r²SCAN gives Tl2SiO5 (Pnnm) a ΔEf of -1.53 eV/atom.

r2SCAN+rVV10 predicts that orthorhombic BaPdCu intermetallic (Imma) has a ΔEf of -0.26 eV/atom.

r²SCAN predicts that tetragonal TlAgMgCdSe4 (P-42c) (no spin) has a ΔEf of -0.67 eV/atom.

GGA-PBEsol gives orthorhombic yttrium bismuth tantalum oxide Y2BiTaO7 (C222_1) a ΔEf of -2.95 eV/atom.

r²SCAN gives rhombohedral ZnSBr2 (R3m) a ΔEf of -0.74 eV/atom.

HSE predicts that rhombohedral mercury cadmium titanium oxide HgCdTi2O6 (R3) has a ΔEf of -2.18 eV/atom.

r2SCAN+rVV10 predicts that cubic In4SnSe3S (Pa-3) has a ΔEf of -0.62 eV/atom.

r²SCAN predicts that cubic nickel aluminum silicide Ni2AlSi3 (Pn-3m) has a ΔEf of -0.47 eV/atom.

r2SCANh gives monoclinic vanadium monosulfide (VS) (P2_1/m) a ΔEf of -1.51 eV/atom. Experimentally, VS (B8, P63/mmc) has a formation enthalpy of -188 kJ/mol (298 K).

r²SCAN gives Y4N2Te3 (C2/m) a ΔEf of -1.78 eV/atom.

r²SCAN predicts that triclinic K4Bi3SbO12 (P-1) has a ΔEf of -1.41 eV/atom.

r2SCAN+U gives orthorhombic NiSbAsO4 (Pmc2_1) a ΔEf of -1.41 eV/atom.